Compound; Symmetry; Case; Functional; Result
SrNiGa3; I4mm; -; r2SCAN; density of states within about 0.4 eV of the Fermi level 0.472 states/eV per atom
CuMg3Sc4; No. 123; -; r2SCAN+D3(BJ); density of states within about 0.4 eV of the Fermi level 0.885 states/eV per atom
GaNi7P2; No. 139; -; HSEsol; density of states within about 0.4 eV of the Fermi level 0.298 states/eV per atom
SiW2; No. 140; substitutional Ga on the Si site (GaSi), 1 in 8; rSCAN; density of states within about 0.4 eV of the Fermi level 0.559 states/eV per atom
B4Ca2Ir5; No. 69; -; r2SCAN; density of states within about 0.4 eV of the Fermi level 0.314 states/eV per atom
Al3GePt4Y2; No. 115; -; rMS-RPBEl; density of states within about 0.4 eV of the Fermi level 0.440 states/eV per atom
Ca2Sr5; No. 12; neutral interstitial O (O_i), 28-atom cell; PBEsol; density of states within about 0.4 eV of the Fermi level 1.253 states/eV per atom
MoP4TaW2; No. 187; -; r2SCAN+SOC; density of states within about 0.4 eV of the Fermi level 0.387 states/eV per atom
Rh5W; No. 189; neutral Rh-on-W antisite defect (RhW), 36-atom cell; PBEsol; density of states within about 0.4 eV of the Fermi level 1.099 states/eV per atom
Al4CoNi2Ti; No. 123; substitutional Nb on the Ti site (NbTi), 1 in 4; r2SCAN; density of states within about 0.4 eV of the Fermi level 0.526 states/eV per atom
B2 AlRu; No. 221; substitutional Be on the Al site (BeAl), 6.25% Be; HSE06; density of states within about 0.4 eV of the Fermi level 0.624 states/eV per atom
Co3Si; P63/mmc; Mg substituting for Co, 1 in 18; r2SCAN+rVV10; density of states within about 0.4 eV of the Fermi level 1.058 states/eV per atom
HgInPd2Sc4; No. 12; -; PBEsol; density of states within about 0.4 eV of the Fermi level 0.856 states/eV per atom
Ba2BiIrN; No. 123; substitutional Ru on the Ir site (RuIr), 1 in 6; r2SCAN; density of states within about 0.4 eV of the Fermi level 0.377 states/eV per atom
NiPd2Sc; No. 123; neutral Sc-site vacancy (VSc), 32-atom cell; PBEsol; "density of states within about 0.4 eV of the Fermi level 0.972 states/eV per atom; spin polarisation near the Fermi level -28.93 %; net spin moment of the cell 4.335 μB; largest spin moment on one atom 0.497 μB"
Ir5Ta4Zn; No. 123; -; PBEsol; density of states within about 0.4 eV of the Fermi level 0.713 states/eV per atom